DFT results

Compound, Space group, System, Method, Remark, Result
ordered Hf0.5Zr0.5O2, "Pc, no. 7", "nitrogen–nitrogen defect pair (N_O–N_O), polar orthorhombic, alternating Hf and Zr (001) layers, +3 charge state, spin 1/2, occupying the O site coordinated by 2 Hf and 1 Zr (average distance 2.11 Å) and the O site coordinated by 2 Hf and 2 Zr (average distance 2.19 Å), near-C1 point symmetry", PBEsol on HSE06 geometries, -, spin population summed over all Hf atoms 0.05 electrons; spin population summed over all N atoms 0.70 electrons; spin population summed over all O atoms 0.16 electrons; spin population summed over all Zr atoms 0.08 electrons
monoclinic HfO2, "P21/c, no. 14", "lithium–silicon defect pair (Li_i–Si_Hf), 0 charge state, S = 1/2, symmetry close to C1", r2SCAN on HSE06 geometries, this charge is never the stable one, spin population summed over all Hf atoms 0.04 electrons; spin population summed over all Li atoms 0.12 electrons; spin population summed over all O atoms 0.31 electrons; spin population summed over all Si atoms 0.53 electrons